Computed values

We ran LDA on Mo3Se8Ti in Pmm2, no. 25 and found that its density of states within about 0.4 eV of the Fermi level is 0.354 states/eV per atom.
We ran GGA-PBE on HfNbO8Zr2 in P-42m, no. 111 (under 7.5 GPa) (remark: doubtful) and found that its density of states within about 0.4 eV of the Fermi level is 0.345 states/eV per atom.
We ran LDA on N7NbTi4Zr2 in R-3m, no. 166 (under 12 GPa) and found that its density of states within about 0.4 eV of the Fermi level is 0.363 states/eV per atom.
We ran GGA-PBEsol on TiMo2SiC4 in P3m1 (P3m1 order with 40% unlike pairs) and found that its density of states within about 0.4 eV of the Fermi level is 0.592 states/eV per atom and its energy relative to the P3m1 order with 20% unlike pairs is 35.49 meV/atom.